A Zn atom (bonded to 4 O; 3.98 Å from the defect) at interstitial H (charge -1; as a hydroxyl; nearest metals Ga at 2.4 Å, Ga at 2.5 Å, Zn at 2.5 Å, Zn at 3.2 Å and In at 3.4 Å) in a-InGaZnO₄ at a low density of 4.75 g/cm³ was studied in r²SCAN (remark: not checked against measurements; a learned potential made the glass; metals trap two of the electrons, and in HSE06 such forms are almost never as stable as charge +1; includes a lasting rearrangement of the glass; without the cell's charged background, about 0.2 eV higher per unit of positive charge; with the core hole its sign may differ), where its Zn 1s binding energy shift in the initial-state approximation, relative to the Zn mean in the pristine film equals -0.46 eV and its initial-state Zn 1s core-level binding energy shift relative to the same atom in the defect-free structure equals 0.05 eV.